DFT results

Sr$_{2}$PbSnSe$_{4}$ (No. 10) by r2SCAN+rVV10 -> theoretical VBM–CBM gap 1.50 eV
RbHoMgCl$_{6}$ (No. 163) by r2SCAN+rVV10 -> electron density-of-states effective mass 5.9 mₑ, effective density of states in the conduction band at room temperature 3.6e+20 per cm³, energy offset of the second conduction band from the first 0.00 eV, effective mass (holes) 7.0 mₑ, valence band DOS mass 14 mₑ, effective density of states in the valence band at room temperature 1.3e+21 per cm³
C$_{6}$H$_{11}$NO$_{4}$ (No. 5) by HSE06 -> theoretical VBM–CBM gap 6.42 eV
Cu$_{2}$AgAl$_{2}$ (No. 127) by r2SCAN -> (ρλ)_max (worst transport axis) 16.1 ×10⁻¹⁶ Ω m²
KTl$_{2}$SbCl$_{6}$ (No. 146) by r2SCAN+rVV10 -> convex hull distance ΔE$_{hull}$ 47 meV/atom, E$_{coh}$ 2.99 eV per atom, theoretical density 4.16 g/cc, DFT+SOC formation energy -1.321 eV per atom
Li$_{4}$Pt (No. 87) by r2SCAN -> real part of the relative permittivity at 633 nm -12, imaginary part of the dielectric function at 633 nm 8.0
Mg4ZnSn3 (P4/mmm) by r2SCAN -> number of 3d electrons per zinc atom in filled states 10, occupied Zn 3d band centre relative to E$_{F}$ -7.62 eV, number of 5s electrons per tin atom in filled states 1.7, occupied Sn 5s band centre relative to E$_{F}$ -7.17 eV, number of 5p electrons per tin atom in filled states 3.3, occupied Sn 5p band centre relative to E$_{F}$ -3.11 eV
Y$_{2}$MgIr$_{3}$Ga$_{4}$ (No. 115) by r2SCAN -> interband ε$_{2}$ at 0.5 eV 85, interband ε$_{2}$ at 0.75 eV 58, interband ε$_{2}$ at 1 eV 36, interband ε$_{2}$ at 1.25 eV 26, interband ε$_{2}$ at 1.5 eV 22, interband ε$_{2}$ at 2 eV 15
ordered LaNiSb$_{0.5}$P$_{0.5}$ (No. 187) by r2SCAN -> number of 5d electrons per lanthanum atom in filled states 2.1, occupied La 5d band centre relative to E$_{F}$ -2.69 eV, number of 4f electrons per lanthanum atom in filled states 0.2, occupied La 4f band centre relative to E$_{F}$ -1.88 eV, number of 3d electrons per nickel atom in filled states 8.9, occupied Ni 3d band centre relative to E$_{F}$ -1.78 eV
CeBC (No. 19) by r2SCAN -> average volume of cerium atoms by Bader partitioning 19.4 Å3, average volume of boron atoms by Bader partitioning 7.6 Å3, average volume of carbon atoms by Bader partitioning 16.0 Å3
Ti$_{6}$CP$_{2}$ (No. 189) by r2SCAN -> interband ε$_{2}$ at 3 eV 12, interband ε$_{2}$ at 5 eV 7.8
Ca$_{2}$ScHfO$_{6}$ (No. 14) by r2SCAN -> O-projected spin moment magnitude from a calculation with spin-orbit coupling 0.17 μB, total spin magnetic moment with spin-orbit coupling 0.99 μB per formula unit